Calculated properties

When the reaction Rh(MeCp)(chd)* + H* → Rh(chd)* + MeCpH* on Rh(211) precovered with 11.2 H per nm² (1.78 nm² cell, MeCpH: 1-methylcyclopentadiene, chd: 1,3-cyclohexadiene) is calculated with rev-vdW-DF2 (remark: this method missed its lab check on clean surfaces' barriers; an adsorbate's ring lies on the surface, and has nearly left its metal; the barrier may be too low, as DFT didn't follow the whole path; only an estimate, as no saddle converged), the activation energy relative to the separately adsorbed reactants is 1.09 eV.